Relaxed structures from a DFT study of Ir(C2H4)2(acac) adsorbed on Ir(111) precovered with 7.4 Si per nm²

They can include metastable forms and reference structures, such as a clean host or a free molecule. Learned potentials proposed many of the starting structures, and made any amorphous part.

A slab (C9H15Ir151O2Si12), relaxed in rev-vdW-DF2 with the first 100 atoms held:
189
Lattice="13.643 0 0 -6.8215 11.8152 0 0 0 30" pbc="T T F"
Ir 1.364 0.788 6
Ir 4.093 0.788 6
Ir 6.821 0.788 6
Ir 9.55 0.788 6
Ir 12.279 0.788 6
Ir 0 3.151 6
Ir 2.729 3.151 6
Ir 5.457 3.151 6
Ir 8.186 3.151 6
Ir 10.914 3.151 6
Ir -1.364 5.514 6
Ir 1.364 5.514 6
Ir 4.093 5.514 6
Ir 6.822 5.514 6
Ir 9.55 5.514 6
Ir -2.729 7.877 6
Ir 0 7.877 6
Ir 2.729 7.877 6
Ir 5.457 7.877 6
Ir 8.186 7.877 6
Ir -4.093 10.24 6
Ir -1.364 10.24 6
Ir 1.364 10.24 6
Ir 4.093 10.24 6
Ir 6.822 10.24 6
Ir 0 0 8.228
Ir 2.729 0 8.228
Ir 5.457 0 8.228
Ir 8.186 0 8.228
Ir 10.914 0 8.228
Ir -1.364 2.363 8.228
Ir 1.364 2.363 8.228
Ir 4.093 2.363 8.228
Ir 6.822 2.363 8.228
Ir 9.55 2.363 8.228
Ir -2.729 4.726 8.228
Ir 0 4.726 8.228
Ir 2.729 4.726 8.228
Ir 5.457 4.726 8.228
Ir 8.186 4.726 8.228
Ir -4.093 7.089 8.228
Ir -1.364 7.089 8.228
Ir 1.364 7.089 8.228
Ir 4.093 7.089 8.228
Ir 6.821 7.089 8.228
Ir -5.457 9.452 8.228
Ir -2.729 9.452 8.228
Ir 0 9.452 8.228
Ir 2.729 9.452 8.228
Ir 5.457 9.452 8.228
Ir 0 1.575 10.456
Ir 2.729 1.575 10.456
Ir 5.457 1.575 10.456
Ir 8.186 1.575 10.456
Ir 10.914 1.575 10.456
Ir -1.364 3.938 10.456
Ir 1.364 3.938 10.456
Ir 4.093 3.938 10.456
Ir 6.822 3.938 10.456
Ir 9.55 3.938 10.456
Ir -2.729 6.301 10.456
Ir 0 6.301 10.456
Ir 2.729 6.301 10.456
Ir 5.457 6.301 10.456
Ir 8.186 6.301 10.456
Ir -4.093 8.665 10.456
Ir -1.364 8.665 10.456
Ir 1.364 8.665 10.456
Ir 4.093 8.665 10.456
Ir 6.821 8.665 10.456
Ir -5.457 11.027 10.456
Ir -2.729 11.027 10.456
Ir 0 11.027 10.456
Ir 2.729 11.027 10.456
Ir 5.457 11.027 10.456
Ir 1.364 0.788 12.684
Ir 4.093 0.788 12.684
Ir 6.821 0.788 12.684
Ir 9.55 0.788 12.684
Ir 12.279 0.788 12.684
Ir 0 3.151 12.684
Ir 2.729 3.151 12.684
Ir 5.457 3.151 12.684
Ir 8.186 3.151 12.684
Ir 10.914 3.151 12.684
Ir -1.364 5.514 12.684
Ir 1.364 5.514 12.684
Ir 4.093 5.514 12.684
Ir 6.822 5.514 12.684
Ir 9.55 5.514 12.684
Ir -2.729 7.877 12.684
Ir 0 7.877 12.684
Ir 2.729 7.877 12.684
Ir 5.457 7.877 12.684
Ir 8.186 7.877 12.684
Ir -4.093 10.24 12.684
Ir -1.364 10.24 12.684
Ir 1.364 10.24 12.684
Ir 4.093 10.24 12.684
Ir 6.822 10.24 12.684
Ir 2.735 0.001 14.892
Ir 5.451 0.001 14.901
Ir 8.184 0.005 14.902
Ir 10.92 0.006 14.903
Ir 1.36 2.355 14.881
Ir 4.091 2.364 14.906
Ir 6.827 2.359 14.881
Ir 9.56 2.371 14.915
Ir 12.267 2.356 14.9
Ir -2.728 4.729 14.902
Ir -0.004 4.727 14.912
Ir 2.721 4.722 14.915
Ir 5.465 4.723 14.884
Ir 8.189 4.722 14.913
Ir -1.375 7.094 14.889
Ir 1.377 7.086 14.912
Ir 4.08 7.089 14.899
Ir 6.818 7.083 14.907
Ir 9.545 7.082 14.901
Ir -5.453 9.446 14.903
Ir -2.729 9.453 14.886
Ir 0.002 9.454 14.89
Ir 2.716 9.45 14.905
Ir 5.458 9.451 14.88
Ir 6.81 11.808 14.902
Ir 10.877 1.54 17.145
Ir 2.703 1.565 17.118
Ir 8.186 1.598 17.132
Ir 1.391 3.904 17.14
Ir 6.8 3.917 17.125
Ir 4.125 3.979 17.149
Ir 5.408 6.288 17.141
Ir -4.082 8.674 17.131
Ir -1.364 8.709 17.126
Ir 1.337 8.671 17.129
Ir 4.115 8.65 17.134
Ir -2.746 11.015 17.126
Ir 5.424 10.997 17.108
Ir 0.06 1.569 17.174
Ir 5.487 1.594 17.164
Ir -1.33 3.927 17.159
Ir 0.024 6.324 17.163
Ir 2.766 6.303 17.211
Ir 8.192 6.323 17.171
Ir -2.755 6.36 17.183
Ir 6.784 8.676 17.161
Ir -5.429 11.046 17.194
Ir -0.012 11.005 17.18
Ir 2.749 11.039 17.192
Ir 9.523 3.912 17.253
Si 12.266 2.285 18.891
Si 4.022 2.395 18.927
Si -2.639 4.793 18.885
Si 1.313 5.44 18.867
Si -1.276 7.266 18.945
Si 8.203 0.111 18.997
Si 8 4.673 19.019
Si 6.694 7.066 18.997
Si 2.726 9.316 18.952
Si -5.386 9.396 18.997
Si 6.692 11.708 18.993
Si -1.456 11.768 18.995
H -3.427 7.863 20.297
O -2.163 4.444 20.473
O 0.655 5.305 20.481
C -1.564 3.109 20.692
H 2.934 3.929 20.946
H 10.132 2.235 21.07
C -2.68 7.999 21.084
C 0.809 4.068 21.162
Ir -1.068 6.552 21.156
H -2.311 9.027 21.167
C -0.188 3.171 21.26
C 11.113 2.313 21.561
H 11.495 1.295 21.728
C 2.169 3.904 21.745
H 0.074 2.272 21.826
H 1.092 7.983 21.874
C -2.729 7.165 22.241
H 2.264 2.946 22.27
H -3.467 6.356 22.286
C 0.128 7.769 22.349
H 2.409 4.726 22.438
H 10.987 2.812 22.535
H -0.386 8.675 22.692
H 0.778 5.826 23.127
C -0.048 6.535 23.074
H -2.468 7.594 23.213
H -0.708 6.504 23.943

A slab (C9H15Ir151O2Si12), relaxed in rev-vdW-DF2 with the first 100 atoms held:
189
Lattice="13.643 0 0 -6.8215 11.8152 0 0 0 30" pbc="T T F"
Ir 1.364 0.788 6
Ir 4.093 0.788 6
Ir 6.821 0.788 6
Ir 9.55 0.788 6
Ir 12.279 0.788 6
Ir 0 3.151 6
Ir 2.729 3.151 6
Ir 5.457 3.151 6
Ir 8.186 3.151 6
Ir 10.914 3.151 6
Ir -1.364 5.514 6
Ir 1.364 5.514 6
Ir 4.093 5.514 6
Ir 6.822 5.514 6
Ir 9.55 5.514 6
Ir -2.729 7.877 6
Ir 0 7.877 6
Ir 2.729 7.877 6
Ir 5.457 7.877 6
Ir 8.186 7.877 6
Ir -4.093 10.24 6
Ir -1.364 10.24 6
Ir 1.364 10.24 6
Ir 4.093 10.24 6
Ir 6.822 10.24 6
Ir 0 0 8.228
Ir 2.729 0 8.228
Ir 5.457 0 8.228
Ir 8.186 0 8.228
Ir 10.914 0 8.228
Ir -1.364 2.363 8.228
Ir 1.364 2.363 8.228
Ir 4.093 2.363 8.228
Ir 6.822 2.363 8.228
Ir 9.55 2.363 8.228
Ir -2.729 4.726 8.228
Ir 0 4.726 8.228
Ir 2.729 4.726 8.228
Ir 5.457 4.726 8.228
Ir 8.186 4.726 8.228
Ir -4.093 7.089 8.228
Ir -1.364 7.089 8.228
Ir 1.364 7.089 8.228
Ir 4.093 7.089 8.228
Ir 6.821 7.089 8.228
Ir -5.457 9.452 8.228
Ir -2.729 9.452 8.228
Ir 0 9.452 8.228
Ir 2.729 9.452 8.228
Ir 5.457 9.452 8.228
Ir 0 1.575 10.456
Ir 2.729 1.575 10.456
Ir 5.457 1.575 10.456
Ir 8.186 1.575 10.456
Ir 10.914 1.575 10.456
Ir -1.364 3.938 10.456
Ir 1.364 3.938 10.456
Ir 4.093 3.938 10.456
Ir 6.822 3.938 10.456
Ir 9.55 3.938 10.456
Ir -2.729 6.301 10.456
Ir 0 6.301 10.456
Ir 2.729 6.301 10.456
Ir 5.457 6.301 10.456
Ir 8.186 6.301 10.456
Ir -4.093 8.665 10.456
Ir -1.364 8.665 10.456
Ir 1.364 8.665 10.456
Ir 4.093 8.665 10.456
Ir 6.821 8.665 10.456
Ir -5.457 11.027 10.456
Ir -2.729 11.027 10.456
Ir 0 11.027 10.456
Ir 2.729 11.027 10.456
Ir 5.457 11.027 10.456
Ir 1.364 0.788 12.684
Ir 4.093 0.788 12.684
Ir 6.821 0.788 12.684
Ir 9.55 0.788 12.684
Ir 12.279 0.788 12.684
Ir 0 3.151 12.684
Ir 2.729 3.151 12.684
Ir 5.457 3.151 12.684
Ir 8.186 3.151 12.684
Ir 10.914 3.151 12.684
Ir -1.364 5.514 12.684
Ir 1.364 5.514 12.684
Ir 4.093 5.514 12.684
Ir 6.822 5.514 12.684
Ir 9.55 5.514 12.684
Ir -2.729 7.877 12.684
Ir 0 7.877 12.684
Ir 2.729 7.877 12.684
Ir 5.457 7.877 12.684
Ir 8.186 7.877 12.684
Ir -4.093 10.24 12.684
Ir -1.364 10.24 12.684
Ir 1.364 10.24 12.684
Ir 4.093 10.24 12.684
Ir 6.822 10.24 12.684
Ir 5.448 0.003 14.914
Ir 8.18 0.008 14.904
Ir 1.37 2.361 14.871
Ir 4.082 2.361 14.91
Ir 6.822 2.361 14.888
Ir 9.552 2.374 14.902
Ir 12.265 2.355 14.897
Ir -0.003 4.724 14.877
Ir 2.732 4.722 14.904
Ir 5.465 4.725 14.906
Ir 8.184 4.725 14.899
Ir 10.912 4.726 14.921
Ir -4.094 7.097 14.894
Ir -1.358 7.09 14.894
Ir 1.374 7.089 14.9
Ir 4.093 7.09 14.884
Ir 6.817 7.089 14.901
Ir -2.733 9.45 14.892
Ir 2.723 9.449 14.901
Ir 8.182 9.449 14.913
Ir 0.005 9.452 14.898
Ir 5.478 9.45 14.915
Ir -4.091 11.812 14.896
Ir 4.095 11.813 14.886
Ir 6.814 11.806 14.911
Ir 2.697 1.572 17.104
Ir 8.188 1.6 17.132
Ir 10.88 1.555 17.119
Ir 1.328 3.929 17.111
Ir 6.797 3.913 17.138
Ir 0.058 6.276 17.113
Ir 2.729 6.339 17.135
Ir 5.397 6.279 17.111
Ir 8.224 6.32 17.121
Ir -4.039 8.648 17.138
Ir 1.329 8.639 17.139
Ir -1.358 8.701 17.138
Ir -2.738 11.011 17.139
Ir 5.41 11.018 17.113
Ir 0.024 1.618 17.166
Ir 5.468 1.607 17.203
Ir -1.327 3.954 17.167
Ir 4.119 3.951 17.216
Ir -2.736 6.328 17.164
Ir 4.095 8.654 17.15
Ir -0.008 11.001 17.175
Ir 2.746 11.049 17.185
Ir -5.433 11.085 17.216
Ir 9.568 3.911 17.251
Ir 6.763 8.68 17.256
Si 8.098 4.739 18.925
Si 2.566 4.801 18.944
Si 6.7 6.971 18.891
Si -1.156 7.141 18.928
Si -5.352 9.448 18.875
Si 13.491 0.02 18.967
Si 8.203 0.109 18.999
Si 3.918 2.292 18.997
Si 12.148 2.32 18.986
Si 2.704 9.338 18.957
Si -1.425 11.754 19.003
Si -2.607 4.802 19.051
H 5.841 3.875 20.021
H 4.726 6.027 20.553
H -2.417 9.545 20.72
Ir 7.484 5.964 20.909
C -5.181 9.341 20.898
C 6.025 4.346 20.99
O 9.314 7.085 21.019
C -4.128 8.32 21.102
H -4.79 10.35 21.097
C 5.399 5.571 21.286
H -2.054 7.988 21.549
C -2.77 8.813 21.471
H 5.486 10.328 21.484
C 7.212 9.106 21.674
H 6.299 3.654 21.789
H 8.529 3.501 21.916
H 9.821 4.818 21.866
O 6.826 7.968 22.001
H 6.91 11.237 22.037
C 8.802 4.534 22.135
C 6.386 10.278 22.121
H 5.23 5.879 22.322
H -2.836 9.357 22.429
C 8.052 5.31 23.009
H 6.049 10.101 23.152
H 7.165 4.909 23.504
H 8.48 6.206 23.463

A slab (C9H15Ir151O2Si12), relaxed in rev-vdW-DF2 with the first 100 atoms held:
189
Lattice="13.643 0 0 -6.8215 11.8152 0 0 0 30" pbc="T T F"
Ir 1.364 0.788 6
Ir 4.093 0.788 6
Ir 6.821 0.788 6
Ir 9.55 0.788 6
Ir 12.279 0.788 6
Ir 0 3.151 6
Ir 2.729 3.151 6
Ir 5.457 3.151 6
Ir 8.186 3.151 6
Ir 10.914 3.151 6
Ir -1.364 5.514 6
Ir 1.364 5.514 6
Ir 4.093 5.514 6
Ir 6.822 5.514 6
Ir 9.55 5.514 6
Ir -2.729 7.877 6
Ir 0 7.877 6
Ir 2.729 7.877 6
Ir 5.457 7.877 6
Ir 8.186 7.877 6
Ir -4.093 10.24 6
Ir -1.364 10.24 6
Ir 1.364 10.24 6
Ir 4.093 10.24 6
Ir 6.822 10.24 6
Ir 0 0 8.228
Ir 2.729 0 8.228
Ir 5.457 0 8.228
Ir 8.186 0 8.228
Ir 10.914 0 8.228
Ir -1.364 2.363 8.228
Ir 1.364 2.363 8.228
Ir 4.093 2.363 8.228
Ir 6.822 2.363 8.228
Ir 9.55 2.363 8.228
Ir -2.729 4.726 8.228
Ir 0 4.726 8.228
Ir 2.729 4.726 8.228
Ir 5.457 4.726 8.228
Ir 8.186 4.726 8.228
Ir -4.093 7.089 8.228
Ir -1.364 7.089 8.228
Ir 1.364 7.089 8.228
Ir 4.093 7.089 8.228
Ir 6.821 7.089 8.228
Ir -5.457 9.452 8.228
Ir -2.729 9.452 8.228
Ir 0 9.452 8.228
Ir 2.729 9.452 8.228
Ir 5.457 9.452 8.228
Ir 0 1.575 10.456
Ir 2.729 1.575 10.456
Ir 5.457 1.575 10.456
Ir 8.186 1.575 10.456
Ir 10.914 1.575 10.456
Ir -1.364 3.938 10.456
Ir 1.364 3.938 10.456
Ir 4.093 3.938 10.456
Ir 6.822 3.938 10.456
Ir 9.55 3.938 10.456
Ir -2.729 6.301 10.456
Ir 0 6.301 10.456
Ir 2.729 6.301 10.456
Ir 5.457 6.301 10.456
Ir 8.186 6.301 10.456
Ir -4.093 8.665 10.456
Ir -1.364 8.665 10.456
Ir 1.364 8.665 10.456
Ir 4.093 8.665 10.456
Ir 6.821 8.665 10.456
Ir -5.457 11.027 10.456
Ir -2.729 11.027 10.456
Ir 0 11.027 10.456
Ir 2.729 11.027 10.456
Ir 5.457 11.027 10.456
Ir 1.364 0.788 12.684
Ir 4.093 0.788 12.684
Ir 6.821 0.788 12.684
Ir 9.55 0.788 12.684
Ir 12.279 0.788 12.684
Ir 0 3.151 12.684
Ir 2.729 3.151 12.684
Ir 5.457 3.151 12.684
Ir 8.186 3.151 12.684
Ir 10.914 3.151 12.684
Ir -1.364 5.514 12.684
Ir 1.364 5.514 12.684
Ir 4.093 5.514 12.684
Ir 6.822 5.514 12.684
Ir 9.55 5.514 12.684
Ir -2.729 7.877 12.684
Ir 0 7.877 12.684
Ir 2.729 7.877 12.684
Ir 5.457 7.877 12.684
Ir 8.186 7.877 12.684
Ir -4.093 10.24 12.684
Ir -1.364 10.24 12.684
Ir 1.364 10.24 12.684
Ir 4.093 10.24 12.684
Ir 6.822 10.24 12.684
Ir 5.451 0.003 14.91
Ir 8.182 0.013 14.905
Ir 10.915 0.002 14.881
Ir 1.367 2.359 14.884
Ir 4.08 2.352 14.905
Ir 6.826 2.366 14.897
Ir 9.55 2.389 14.918
Ir 12.262 2.352 14.897
Ir -0.001 4.728 14.887
Ir 2.728 4.72 14.898
Ir 5.48 4.71 14.892
Ir 8.19 4.731 14.92
Ir 10.909 4.721 14.93
Ir -1.363 7.089 14.903
Ir 1.366 7.088 14.887
Ir 4.083 7.093 14.887
Ir 6.812 7.09 14.883
Ir 9.545 7.085 14.899
Ir -5.45 9.45 14.902
Ir 2.721 9.448 14.905
Ir -2.722 9.457 14.884
Ir 0.002 9.452 14.9
Ir 5.464 9.467 14.895
Ir -4.098 11.811 14.907
Ir 6.824 11.807 14.927
Ir 2.698 1.562 17.122
Ir 8.188 1.606 17.14
Ir 10.874 1.559 17.11
Ir 1.339 3.925 17.127
Ir 5.354 6.25 17.056
Ir 0.052 6.279 17.118
Ir 2.711 6.336 17.128
Ir -4.019 8.646 17.105
Ir 1.336 8.637 17.14
Ir 6.764 8.723 17.147
Ir -2.734 11.014 17.136
Ir 5.415 11.034 17.118
Ir 0.034 1.595 17.197
Ir 5.475 1.602 17.202
Ir -1.307 3.936 17.153
Ir 4.131 3.929 17.164
Ir 6.806 3.919 17.173
Ir -2.737 6.314 17.168
Ir 8.189 6.359 17.153
Ir -1.357 8.703 17.152
Ir 4.093 8.661 17.16
Ir -0.002 11.002 17.168
Ir 2.75 11.052 17.177
Ir -5.42 11.05 17.306
Ir 9.572 3.926 17.401
Si 6.479 7.137 18.777
Si 2.689 4.778 18.921
Si 8.057 4.878 18.943
Si -1.191 7.161 18.922
Si 8.287 9.228 18.874
Si 8.207 0.102 18.996
Si 3.96 2.314 18.998
Si 12.135 2.277 18.988
Si 2.697 9.355 18.96
Si -1.412 11.746 19
Si 6.659 11.782 19.022
Si -2.46 4.749 19.052
H 0.29 4.329 20.141
O 7.878 5.615 20.46
C 7.218 6.927 20.53
H 0.991 6.682 20.585
H -2.819 9.699 20.562
C 8.123 8.21 20.671
Ir -1.711 6.061 20.941
O -3.579 6.961 20.926
C 0.001 4.804 21.084
C -4.111 8.082 21.057
C 0.406 6.144 21.336
H 7.601 8.947 21.302
H 5.523 6.011 21.509
C -3.32 9.285 21.46
C 6.211 6.853 21.671
H 5.619 7.778 21.731
H -0.103 4.101 21.917
H -3.947 10.078 21.889
H 9.837 4.782 22.207
H -2.523 8.99 22.157
H 11.314 3.678 22.306
C 10.909 4.688 22.391
H 0.567 6.491 22.36
H 6.733 6.701 22.63
C -2.043 5.684 23.102
H -2.583 6.542 23.509
H -1.098 5.452 23.6

A slab (C9H15Ir151O2Si12), relaxed in rev-vdW-DF2 with the first 100 atoms held:
189
Lattice="13.643 0 0 -6.8215 11.8152 0 0 0 30" pbc="T T F"
Ir 1.364 0.788 6
Ir 4.093 0.788 6
Ir 6.821 0.788 6
Ir 9.55 0.788 6
Ir 12.279 0.788 6
Ir 0 3.151 6
Ir 2.729 3.151 6
Ir 5.457 3.151 6
Ir 8.186 3.151 6
Ir 10.914 3.151 6
Ir -1.364 5.514 6
Ir 1.364 5.514 6
Ir 4.093 5.514 6
Ir 6.822 5.514 6
Ir 9.55 5.514 6
Ir -2.729 7.877 6
Ir 0 7.877 6
Ir 2.729 7.877 6
Ir 5.457 7.877 6
Ir 8.186 7.877 6
Ir -4.093 10.24 6
Ir -1.364 10.24 6
Ir 1.364 10.24 6
Ir 4.093 10.24 6
Ir 6.822 10.24 6
Ir 0 0 8.228
Ir 2.729 0 8.228
Ir 5.457 0 8.228
Ir 8.186 0 8.228
Ir 10.914 0 8.228
Ir -1.364 2.363 8.228
Ir 1.364 2.363 8.228
Ir 4.093 2.363 8.228
Ir 6.822 2.363 8.228
Ir 9.55 2.363 8.228
Ir -2.729 4.726 8.228
Ir 0 4.726 8.228
Ir 2.729 4.726 8.228
Ir 5.457 4.726 8.228
Ir 8.186 4.726 8.228
Ir -4.093 7.089 8.228
Ir -1.364 7.089 8.228
Ir 1.364 7.089 8.228
Ir 4.093 7.089 8.228
Ir 6.821 7.089 8.228
Ir -5.457 9.452 8.228
Ir -2.729 9.452 8.228
Ir 0 9.452 8.228
Ir 2.729 9.452 8.228
Ir 5.457 9.452 8.228
Ir 0 1.575 10.456
Ir 2.729 1.575 10.456
Ir 5.457 1.575 10.456
Ir 8.186 1.575 10.456
Ir 10.914 1.575 10.456
Ir -1.364 3.938 10.456
Ir 1.364 3.938 10.456
Ir 4.093 3.938 10.456
Ir 6.822 3.938 10.456
Ir 9.55 3.938 10.456
Ir -2.729 6.301 10.456
Ir 0 6.301 10.456
Ir 2.729 6.301 10.456
Ir 5.457 6.301 10.456
Ir 8.186 6.301 10.456
Ir -4.093 8.665 10.456
Ir -1.364 8.665 10.456
Ir 1.364 8.665 10.456
Ir 4.093 8.665 10.456
Ir 6.821 8.665 10.456
Ir -5.457 11.027 10.456
Ir -2.729 11.027 10.456
Ir 0 11.027 10.456
Ir 2.729 11.027 10.456
Ir 5.457 11.027 10.456
Ir 1.364 0.788 12.684
Ir 4.093 0.788 12.684
Ir 6.821 0.788 12.684
Ir 9.55 0.788 12.684
Ir 12.279 0.788 12.684
Ir 0 3.151 12.684
Ir 2.729 3.151 12.684
Ir 5.457 3.151 12.684
Ir 8.186 3.151 12.684
Ir 10.914 3.151 12.684
Ir -1.364 5.514 12.684
Ir 1.364 5.514 12.684
Ir 4.093 5.514 12.684
Ir 6.822 5.514 12.684
Ir 9.55 5.514 12.684
Ir -2.729 7.877 12.684
Ir 0 7.877 12.684
Ir 2.729 7.877 12.684
Ir 5.457 7.877 12.684
Ir 8.186 7.877 12.684
Ir -4.093 10.24 12.684
Ir -1.364 10.24 12.684
Ir 1.364 10.24 12.684
Ir 4.093 10.24 12.684
Ir 6.822 10.24 12.684
Ir 2.734 0.002 14.909
Ir 5.454 0.007 14.911
Ir 8.185 0.004 14.903
Ir 1.378 2.367 14.893
Ir 4.085 2.36 14.902
Ir 6.814 2.353 14.897
Ir 9.554 2.366 14.885
Ir 12.265 2.357 14.9
Ir -2.72 4.725 14.909
Ir -0.007 4.72 14.9
Ir 2.725 4.726 14.906
Ir 5.461 4.727 14.897
Ir 8.176 4.723 14.902
Ir -1.353 7.084 14.904
Ir 1.373 7.087 14.903
Ir 4.087 7.086 14.904
Ir 6.817 7.085 14.904
Ir 9.547 7.088 14.883
Ir -2.725 9.448 14.879
Ir -5.454 9.451 14.903
Ir 0.006 9.451 14.894
Ir 2.72 9.454 14.902
Ir 5.462 9.465 14.886
Ir 4.1 11.813 14.907
Ir 6.818 11.81 14.899
Ir 0.023 1.614 17.134
Ir 2.696 1.55 17.125
Ir 8.195 1.601 17.127
Ir 10.865 1.554 17.117
Ir 1.329 3.934 17.14
Ir 6.816 3.924 17.135
Ir 0.041 6.287 17.145
Ir 5.44 6.306 17.141
Ir 2.735 6.363 17.145
Ir 1.324 8.64 17.128
Ir -4.061 8.653 17.118
Ir -1.366 8.692 17.135
Ir 4.125 8.659 17.139
Ir -2.736 10.997 17.124
Ir 5.426 11.006 17.131
Ir 5.494 1.589 17.232
Ir 9.544 3.917 17.165
Ir -1.34 3.953 17.22
Ir 4.139 3.963 17.172
Ir -2.749 6.322 17.159
Ir 8.215 6.319 17.163
Ir 6.79 8.677 17.154
Ir -5.408 11.023 17.216
Ir -0.008 10.993 17.175
Ir 2.75 11.043 17.199
Si 3.991 2.341 18.897
Si 2.689 4.815 18.862
Si 2.708 9.294 18.942
Si 6.779 11.813 18.894
Si 8.187 0.112 18.993
Si 12.122 2.298 18.951
Si 8.107 4.681 19.002
Si -2.762 4.806 19.048
Si 6.751 7.078 18.993
Si -1.233 7.162 18.953
Si -5.326 9.318 19.004
Si -1.437 11.684 19.014
H 5.315 4.863 20.331
H 4.949 10.621 20.366
O 3.664 2.81 20.457
O 0.713 2.932 20.557
C 3.262 4.229 20.658
Ir -0.462 1.259 20.799
H 10.441 0.82 20.928
C 4.51 4.996 21.066
H 4.299 6.072 21.159
C 5.247 11.227 21.227
H 2.205 0.866 21.369
C 11.3 0.557 21.55
C 0.934 3.807 21.532
C 2.155 4.408 21.625
H -5.467 11.043 21.576
C 1.358 0.302 21.773
H -0.973 4.726 21.771
H 4.859 4.615 22.04
H 5.758 10.66 22.01
C -0.224 4.213 22.401
H 2.295 5.186 22.379
H 11.231 0.895 22.589
C 0.571 0.853 22.781
H -0.731 3.341 22.845
H 0.834 1.826 23.197
H 0.086 4.894 23.203
H -0.068 0.224 23.405
